Simulation summary

1. gas-phase ligand exchange Ir(EtCp)(chd) + AlCl3 → Ir(chd)Cl + Al(EtCp)Cl2, chd: 1,3-cyclohexadiene: PW6B95-D3(BJ)//ωB97X-D3(BJ) (remark: not checked against measurements) transition-state enthalpy at 298 K (relative to the separated reactants, singlet path, step 1 of 2) -4.6 kJ/mol
2. gas-phase EI fragmentation H₂O₂ + e⁻ → [OH]⁺ + OH + 2e⁻, parent molecule: hydrogen peroxide: PBE0-D3(BJ)//ωB97X-D3(BJ) thermochemical threshold energy at 0 K 14.94 eV
3. bare Ru(0001), reaction BuNH2 → C4H10N* + H* (by C-H scission; BuNH2 = butylamine), 1.01 nm² cell, gas at 10 Pa: transition-state theory on rev-vdW-DF2//r2SCAN+rVV10 (remark: this method missed its lab check on sticking probabilities; assumes that the H is carried off) log10 of the net rate per site in s⁻¹, ignoring competing reactions (150 °C) 4.5, log10 of the net rate per site in s⁻¹, ignoring competing reactions (250 °C) 4.4, log10 of the net rate per site in s⁻¹, ignoring competing reactions (350 °C) 4.4, log10 of the net rate per site in s⁻¹, ignoring competing reactions (450 °C) 4.4
4. gas-phase dissociation VO(OMe)2 → VO(OMe) + OCH3: CCSD(T)//ωB97X-D3(BJ) (remark: not checked against measurements; some of this molecule's thresholds have a large triples correction) bond dissociation energy at 0 K 4.66 eV